Crystal	Symmetry	System	Functional	Result
TaTiSi2	Cmmm	-1% biaxial strain in the (001) plane	PET-OMat-S (machine-learned potential)	lowest ω_opt(Γ) (< 0 if imaginary) -34.15 cm^-1
trigonal ordered AlP0.5As0.5	P3m1, no. 156	-	PBE	lowest ω_opt(Γ) (< 0 if imaginary) 87.81 cm^-1; average electronic part of the relative permittivity 8.806
orthorhombic BaCaNI	Pmm2, no. 25	-	PBE	lowest ω_opt(Γ) (< 0 if imaginary) 26.10 cm^-1
TiCo	Pm-3m	-1.5% biaxial strain in the (001) plane	PBEsol	lowest ω_opt(Γ) (< 0 if imaginary) 233.3 cm^-1
tetragonal Pt2BC2	I4/mmm, no. 139	-	r2SCAN	lowest ω_opt(Γ) (< 0 if imaginary) -318.0 cm^-1
tetragonal HfZr2TaN4	P4mm, no. 99	-	MACE-MPA-0 (machine-learned potential)	lowest ω_opt(Γ) (< 0 if imaginary) 76.94 cm^-1
hexagonal ordered Zr0.5Ti0.5N	P-6m2, no. 187	(0001) in-plane biaxial strain of -1.5%	PBEsol	lowest ω_opt(Γ) (< 0 if imaginary) 220.5 cm^-1
GaAlAsSb	P3m1	+1.2% uniaxial strain along [1-100]	PBE	lowest ω_opt(Γ) (< 0 if imaginary) 49.17 cm^-1
MgSiNSb	P3m1	+2% uniaxial strain along [0001], other dimensions held	PBEsol	lowest ω_opt(Γ) (< 0 if imaginary) 113.9 cm^-1
trigonal Cd3Mg3S5Se	P3m1, no. 156	-	MACE-MPA-0 (machine-learned potential)	lowest ω_opt(Γ) (< 0 if imaginary) 27.08 cm^-1
tetragonal ordered HgCl0.5I0.5	I4mm, no. 107	+3% strain applied along the [110] axis	LDA	lowest ω_opt(Γ) (< 0 if imaginary) 20.23 cm^-1
rhombohedral B2NP	R3m, no. 160	(0001) in-plane biaxial strain of -1.5%	PBE	lowest ω_opt(Γ) (< 0 if imaginary) 297.7 cm^-1
tetragonal RbLi2BaSe4	I4mm, no. 107	-	PET-OMat-S (machine-learned potential)	lowest ω_opt(Γ) (< 0 if imaginary) 38.14 cm^-1
GeSnS2Se2	-	sheet, at the lattice parameters of ZrSnS2Se2	PBE	lowest ω_opt(Γ) (< 0 if imaginary) 71.61 cm^-1
cubic ordered Mg0.25Hg0.25Zn0.5	Fm-3m, no. 225	-	PBEsol	lowest ω_opt(Γ) (< 0 if imaginary) 95.25 cm^-1
orthorhombic HfTa2MoC4	Pmm2, no. 25	-	PET-OMAD-S (machine-learned potential)	lowest ω_opt(Γ) (< 0 if imaginary) 52.24 cm^-1
AgCu2Bi	F-43m	on the lattice of AgCu2Sn	PET-OMat-S (machine-learned potential)	lowest ω_opt(Γ) (< 0 if imaginary) 95.04 cm^-1
orthorhombic Al4P2AsSb	Pmm2, no. 25	at 6 GPa	PBE	lowest ω_opt(Γ) (< 0 if imaginary) 62.31 cm^-1
orthorhombic W2MoSi6	C222, no. 21	(001) in-plane biaxial strain of +1%	PET-OMat-S (machine-learned potential)	lowest ω_opt(Γ) (< 0 if imaginary) 139.8 cm^-1
tetragonal CsP4F13	I-4, no. 82	-	SevenNet-l3i5 (machine-learned potential)	lowest ω_opt(Γ) (< 0 if imaginary) 23.70 cm^-1
Sn2HfTiO6	Amm2	-	PBEsol	lowest ω_opt(Γ) (< 0 if imaginary) -99.59 cm^-1; average electronic part of the relative permittivity 6.727; n_∞ (orientational average) 2.594
low quartz (silica)	-	-	PBE	lowest ω_opt(Γ) (< 0 if imaginary) 114.4 cm^-1
hexagonal YAlN2	P-6m2, no. 187	-	LDA	lowest ω_opt(Γ) (< 0 if imaginary) -362.2 cm^-1
monoclinic Ga6AlSb2As5	Cm, no. 8	-	PET-OMAD-S (machine-learned potential)	lowest ω_opt(Γ) (< 0 if imaginary) 49.52 cm^-1